Calculated properties

Mn2GaCrS4 (space group P-3m1, trigonal) by r²SCAN -> max. atomic moment 4.02 μ_B, μ_0M 0.00 T, energy change from FM to the most stable non-FM ordering -91 meV per magnetic atom
Cr2GeO6 (space group Pnma, orthorhombic) by r²SCAN -> max. atomic moment 1.72 μ_B, μ_0M 0.49 T, energy change from FM to the most stable non-FM ordering 4 meV per magnetic atom
VWO5 (space group C2/m, monoclinic) by r2SCAN+U+rVV10 (remark: the magnetic order is undecided) -> max. atomic moment 0.70 μ_B, μ_0M 0.13 T, energy change from FM to the most stable non-FM ordering 0.0 meV per magnetic atom
Ni2Al2O2(AsO3)(AsO4) (space group P-1, triclinic) by r2SCAN+U -> max. atomic moment 1.71 μ_B, μ_0M 0.00 T, energy change from FM to the most stable non-FM ordering -4 meV per magnetic atom
CoNi8 (space group I4/mmm, tetragonal) by r²SCAN -> max. atomic moment 2.08 μ_B, μ_0M 0.97 T, absolute DOS spin polarization at E_F 68 %, energy change from FM to the most stable non-FM ordering 69 meV per magnetic atom
BaLa2Sb2 (space group P4/mbm, tetragonal) by r²SCAN -> max. atomic moment 0.16 μ_B, μ_0M 0.00 T, absolute DOS spin polarization at E_F 0.00 %, energy change from FM to the most stable non-FM ordering -20 meV per magnetic atom
MnAl30GeO48 (space group P1) by r²SCAN (remark: the magnetic order is undecided) -> max. atomic moment 4.01 μ_B
V2CuAl5 (space group P4/mmm, tetragonal) by r²SCAN (remark: the magnetic order is undecided) -> max. atomic moment 1.12 μ_B, μ_0M 0.19 T, absolute DOS spin polarization at E_F 83 %, energy change from FM to the most stable non-FM ordering 4 meV per magnetic atom
Ca3VO4 (space group Cmmm, orthorhombic) by r2SCAN+U -> max. atomic moment 2.29 μ_B, μ_0M 0.00 T, energy change from FM to the most stable non-FM ordering -61 meV per magnetic atom
AlV4SiO8 (space group F-43m, cubic) by r²SCAN -> max. atomic moment 1.89 μ_B, μ_0M 0.00 T, absolute DOS spin polarization at E_F 0.00 %, energy change from FM to the most stable non-FM ordering -338 meV per magnetic atom
Zr4Co7Cu (space group R-3m, rhombohedral) by r²SCAN -> max. atomic moment 1.57 μ_B, μ_0M 0.46 T, absolute DOS spin polarization at E_F 5 %
Mn7Ni8Al5 (space group I4/mmm, tetragonal) by r²SCAN -> max. atomic moment 3.63 μ_B, μ_0M 0.79 T, absolute DOS spin polarization at E_F 2 %, energy change from FM to the most stable non-FM ordering -39 meV per magnetic atom
BaSrNiWO6 (space group F-43m, cubic) by HSE -> max. atomic moment 1.74 μ_B, μ_0M 0.00 T, energy change from FM to the most stable non-FM ordering -11 meV per magnetic atom
CrW2N3 (space group Cmcm, orthorhombic) by r²SCAN (remark: the magnetic order is undecided) -> max. atomic moment 2.94 μ_B, μ_0M 0.00 T, absolute DOS spin polarization at E_F 0.00 %
Li7Ti4O12 (space group P2/m, monoclinic) by r2SCAN+U (remark: the magnetic order is undecided) -> max. atomic moment 0.10 μ_B, μ_0M 0.05 T, absolute DOS spin polarization at E_F 73 %, energy change from FM to the most stable non-FM ordering 1 meV per magnetic atom
Sr3Y8CrF32 (space group Pm) by r2SCAN0 (remark: the magnetic order is undecided) -> max. atomic moment 3.20 μ_B, μ_0M 0.08 T
Ni(NO3)2 (space group P-1, triclinic) by r2SCAN+U+rVV10 -> max. atomic moment 1.71 μ_B, μ_0M 0.00 T, energy change from FM to the most stable non-FM ordering -3 meV per magnetic atom
Y8WMo7O24 (space group P1, triclinic) by r2SCAN+U -> max. atomic moment 1.67 μ_B, μ_0M 0.00 T, energy change from FM to the most stable non-FM ordering -62 meV per magnetic atom
CoNi2 (space group Immm, orthorhombic) by r²SCAN -> max. atomic moment 2.03 μ_B, μ_0M 1.21 T, absolute DOS spin polarization at E_F 64 %, energy change from FM to the most stable non-FM ordering 91 meV per magnetic atom
EuAg12Cd11Ga12Te36 (space group Cm, monoclinic) by r2SCAN+rVV10 (remark: the magnetic order is undecided) -> max. atomic moment 6.85 μ_B, μ_0M 0.04 T, energy change from FM to the most stable non-FM ordering 0.0 meV per magnetic atom
TlInTaWO6 (space group Imma, orthorhombic) by r²SCAN (remark: the magnetic order is undecided) -> max. atomic moment 0.24 μ_B, μ_0M 0.04 T, absolute DOS spin polarization at E_F 69 %, energy change from FM to the most stable non-FM ordering 2 meV per magnetic atom
Co2Zn (space group Cmcm, orthorhombic) by r²SCAN -> max. atomic moment 1.86 μ_B, μ_0M 1.17 T, absolute DOS spin polarization at E_F 67 %, energy change from FM to the most stable non-FM ordering 64 meV per magnetic atom
V31O49 (space group P1) by r²SCAN -> max. atomic moment 1.53 μ_B, μ_0M 0.00 T, absolute DOS spin polarization at E_F 0.00 %, energy change from FM to the most stable non-FM ordering -13 meV per magnetic atom
MnCo4Sn (space group F-43m) by r²SCAN -> max. atomic moment 3.86 μ_B, μ_0M 1.66 T, absolute DOS spin polarization at E_F 60 %, energy change from FM to the most stable non-FM ordering 95.2 meV per magnetic atom
ScCoSi (space group Pnma) by r²SCAN -> max. atomic moment 0.59 μ_B, μ_0M 0.00 T, absolute DOS spin polarization at E_F 0.00 %, energy change from FM to the most stable non-FM ordering -6 meV per magnetic atom
NiPt2AgAu (space group Cmmm, orthorhombic) by r2SCAN+rVV10 -> max. atomic moment 1.10 μ_B, μ_0M 0.00 T, absolute DOS spin polarization at E_F 0.00 %, energy change from FM to the most stable non-FM ordering -7 meV per magnetic atom
TlCu3Ni3Ga(P2O7)4 (space group P1, triclinic) by r2SCAN+U (remark: the magnetic order is undecided) -> max. atomic moment 1.74 μ_B, μ_0M 0.02 T, energy change from FM to the most stable non-FM ordering -6 meV per magnetic atom
GdO (space group P3m1, trigonal) by r2SCAN+rVV10 (remark: the magnetic order is undecided) -> max. atomic moment 7.60 μ_B, μ_0M 1.13 T, absolute DOS spin polarization at E_F 30 %, energy change from FM to the most stable non-FM ordering -13 meV per magnetic atom
LiTiAs (space group P63/mmc, hexagonal) by r²SCAN -> max. atomic moment 1.08 μ_B, μ_0M 0.37 T, absolute DOS spin polarization at E_F 52 %, energy change from FM to the most stable non-FM ordering 12 meV per magnetic atom
Mn2Cu2Sn3 (space group Pnma, orthorhombic) by r²SCAN (remark: the magnetic order is undecided) -> max. atomic moment 3.50 μ_B, μ_0M 0.31 T, absolute DOS spin polarization at E_F 14 %, energy change from FM to the most stable non-FM ordering -37 meV per magnetic atom
MnRh2Zn (space group Fm-3m, cubic) by r²SCAN -> max. atomic moment 3.74 μ_B, μ_0M 0.00 T, absolute DOS spin polarization at E_F 0.00 %, energy change from FM to the most stable non-FM ordering -158 meV per magnetic atom
ScAl (space group I-4, tetragonal) by r²SCAN (remark: the magnetic order is undecided) -> max. atomic moment 0.65 μ_B, μ_0M 0.03 T, absolute DOS spin polarization at E_F 7 %